Formula; Space group; Case; Functional; Remark; Result
H interstitial (H_i) near the interface, o-HfO2(100) on a-SiO2; -; 2.8 Å from interface 2 in a-SiO2, bonded to 1 O for q = +1 and to 1 Hf + 1 Si for q = -1; DFT (r2SCAN); "one site in one model; its depth differs with its charge; the same calculation in HSE06 missed its lab check"; spacing of the (q/q−1) and (q+1/q) charge transition levels, U_eff = ε(q/q−1) − ε(q+1/q), at q = 0 -3.77 eV
amorphous In-Ga-Zn-O (In:Ga:Zn = 5:1:3); -; "O atom (bonded to 2 In and 2 Zn; 3.40 Å from the defect) at interstitial H (charge -1; as a hydroxyl; nearest metals Zn at 2.3 Å, Zn at 2.4 Å, In at 2.5 Å, Zn at 2.7 Å and Ga at 2.8 Å)"; DFT (r2SCAN); "such values missed their lab check; a learned potential made the glass; the structure isn't a minimum in HSE06; it may ionize in a larger cell; metals trap two of the electrons, and in HSE06 such forms are almost never as stable as charge +1; includes a lasting rearrangement of the glass"; "¹⁷O quadrupolar coupling constant C_Q 2.56 MHz; quadrupolar asymmetry 0.60"
amorphous In-Ga-Zn-O (In:Ga:Zn = 3:2:1); -; "In atom (bonded to 5 O; 3.86 Å from the defect) at an O vacancy (charge +2; the missing O was bonded to 1 In and 2 Ga; nearest metals In at 1.9 Å, Ga at 2.2 Å, Ga at 2.7 Å, Ga at 3.4 Å and Ga at 3.5 Å)"; DFT (r2SCAN); "such values missed their lab check, which had only other elements; a learned potential made the glass; includes a lasting rearrangement of the glass"; "quadrupole coupling constant C_Q of ¹¹⁵In 269 MHz; quadrupolar asymmetry 0.26"
4H-silicon carbide; -; arsenic substitutional on silicon complexed with a boron substitutional on carbon (AsSi–BC), lowest-energy structure taken separately for each charge; DD-r2SCAN; not checked against measurements; "lowest principal elastic dipole moment at charge 0 (positive sign: defect expands the lattice) 9.3 eV; intermediate principal elastic dipole component, charge 0 (sign convention: positive = expansive) 10.0 eV; largest principal value of the elastic dipole tensor in charge state 0 (positive for lattice expansion) 10.2 eV"
clean InP(001)-2×4 with mixed dimers; -; "reaction Bi(CH3)3(g) → Bi(CH3)2* + CH3* (dissociative adsorption; Bi(CH3)2 goes to the In atom and CH3 to the P atom) at the two atoms of one dimer (bare In and bare P), 2.77 nm² cell"; HSE06-D3(BJ)//r2SCAN+rVV10; its k-points omit Γ, so the gap may be too wide; "calculated thin-slab band gap including surface states before the reaction 1.69 eV; highest occupied orbital energy E_HOMO of the unreacted slab (vacuum level at zero) -4.76 eV; pre-reaction slab LUMO (vs. vacuum) -3.08 eV; calculated band gap Eg of the thin slab with surface states at the transition-state geometry 1.29 eV; calculated thin-slab Eg including surface states in the adsorbed-product state 1.64 eV"
wurtzite AlN; P63mc; Si on Al's site next to a vacancy of N, net spin 1 μB at charge +3 and 0 μB at charge +2, in a metastable form at charge +3; DD-r2SCAN; "one charge is never the lowest (negative U); the pair isn't bound at some charges"; "(+2/+3) CTL above the VBM 1.01 eV; (+2/+3) CTL below the CBM 5.63 eV"
molybdenum disilicide (MoSi2); I4/mmm; S bound to the Si vacancy, S adjacent to 5 Mo and 9 Si; DFT (r2SCAN); -; "minimum S-Mo distance 2.53 Å; minimum S-Si distance 2.61 Å; distance from S to the nearest ideal Si lattice site (vacant) 0.06 Å"
clean gold (111) surface; -; ordered monolayer of the phosphonic acid C11H25O4P (R-PO(OH)2 → RPO3H* + ½ H2, R = 11-hydroxyundecyl), 3.92 molecules/nm², 2 per cell; optB88-vdW on rev-vdW-DF2 geometries; "this kind of calculation missed its lab check; such changes were mostly too negative; noisy by about 0.05 eV; without the herringbone reconstruction"; work function change upon coating 0.17 eV
clean tantalum (110) surface; -; ordered monolayer of the alcohol C18H38O (R-OH → RO* + ½ H2, R = octadecyl), 3.72 molecules/nm², 2 per cell; optB88-vdW on rev-vdW-DF2 geometries; "this kind of calculation missed its lab check; such changes were mostly too negative; noisy by about 0.05 eV"; work function change upon coating -2.11 eV
(111)-oriented BaTiO3/CaTiO3 perovskite superlattice; -; 1 and 1 cation planes in turn, stress-free, space group R3, pseudocubic axes a ≤ b ≤ c, single domain at 0 K and fixed strain; r2SCAN+rVV10 with PBEsol's Born charges and ε∞; "this method missed its lab check; the cell is polar, so this may be a frozen ferroelectric's response"; "mean out-of-plane relative permittivity over a field sweep of ±1 MV cm⁻¹ 65.1; ΔP at 1 MV/cm normal to the layers, stiffer sense 5.46 μC cm⁻²; stored energy density at 1 MV/cm applied perpendicular to the layers, stiffer field sense 2.71 J/cm³; polarization induced by 1 MV/cm normal to the layers, in the softer sense 5.89 μC cm⁻²; stored energy density at 1 MV/cm, cross-plane, in the softer sense 3.01 J/cm³"
Si–O bond hydrolysis of Si(OH)2F-OH in water; -; +3 explicit H2O, pure H2O, associative; LC-ωPBE-D3(BJ)/SMD//B3LYP-D4; this method missed its lab check; "Gibbs energy change ΔG for forming the prereaction complex from the separated reactants at 25 °C 6.7 kJ/mol; free energy of the Si–O bond-forming transition state TS1 relative to the isolated reactants at 25 °C 39.9 kJ/mol; G_rel of the 1st intermediate (adduct, T = 25 °C, referenced to separated reactants) 35.9 kJ/mol; relative Gibbs energy of TS2 (2 H transfers, 25 °C, separated reactants = 0) 56.1 kJ/mol; ΔG of the second intermediate vs. separated reactants (adduct, 25 °C) 45.2 kJ/mol; ΔG(INT3, adduct) vs. separated reactants at 25 °C 32.5 kJ/mol"
near-interfacial H_i defect in an a-La2O3/a-SiO2 stack; -; interface 2, depth 1.6 Å into a-La2O3, CN(La) = 1 and CN(O) = 1 for charge +1, CN(La) = 3 for charge -1; hybrid DFT (HSE06); "one site in one model; the H stays a proton, with its electrons on the stack's own atoms; this method missed its lab check"; A_iso(139La) of the atom with the highest spin population, q = 0 385.7 MHz
ferroelectric o-phase (Pca21) ZrO2 (001) layer between two grounded W (110) contacts; -; 8 cation planes thick, bcc W strained to fit the film, abrupt single-domain model, polarization counted from cubic fluorite, with 1/2 O removed and 1/2 F added for each outermost cation at its top interface; RPBE on r2SCAN+rVV10 geometries; not checked against measurements; "ferroelectric modulation of the two-interface mean electron barrier (P↑ minus P↓) -0.10 eV; energy asymmetry between the polar states, E(Pup) − E(P_down) 0.02 J m⁻²"
diamond-cubic Ge; Fd-3m; In on Ge's site next to interstitial F, at the measured lattice, charge 0, C1 but nearly Cs symmetry; DFT-PBEsol; the cell may be too small; d(F–Ge) at the defect (64-atom host supercell, 1 k-point) 1.875 Å
α-cristobalite SiO2(101) with 4.9 single silanols per nm²; -; "reaction O-Sn(iPr)(NMe2)2* + NH3 → O-Sn(iPr)(NH2)(NMe2)* + HNMe2 (co-reactant's ligand exchange; following O-H* + Sn(iPr)(NMe2)3 → O-Sn(iPr)(NMe2)2* + HNMe2; the grafted Sn is bonded to one O of the surface), 1.63 nm² cell"; HSE06-D3(BJ)//r2SCAN+rVV10; not checked against measurements; "reactant adsorption energy (negative if bound) -0.67 eV; overall reaction energy ΔE (isolated reactants → isolated products) 0.16 eV; E(separated products) − E(separated reactants) at the best site found -0.11 eV; relative energy of the adsorbed product state before desorption (separated reactants = 0) -0.33 eV; gaseous product desorption energy 0.49 eV"
Cl substituted on the Ni sublattice at the Si-terminated NiSi2(111) ‖ Si-terminated 3C-SiC(111) coincidence interface; -; substituting for Ni 0.6 Å from the interface plane, one solute atom per 1.13 nm², matched at 9:13 surface cells, rotated by 13.9°, SiC strained by 2.9% and 2.9%; DFT (r2SCAN); "not checked against measurements; an idealized interface, with no sites tried inside the SiC; the solute relaxes over 1 Å off that site"; energy change on moving the solute from a substitutional site in bulk NiSi2 to the segregation site -2.71 eV